First-principles data

At the rev-vdW-DF2 level, few-layer WS2 (N = 4) stacked as AbA–BaB–AcA–CaC (sites lettered from the bottom, anions in capitals) (remark: not checked against measurements; this method probably binds layers somewhat too strongly) shows an interlayer binding energy per van der Waals gap of 22.73 meV Å⁻².
At the rev-vdW-DF2 level, a 5-layer stack of MoS2 in AbA BaB AcA BaB AbA stacking (sites lettered from the bottom, anions in capitals) (remark: not checked against measurements; this method probably binds layers somewhat too strongly) shows an interlayer binding energy per van der Waals gap of 22.72 meV Å⁻².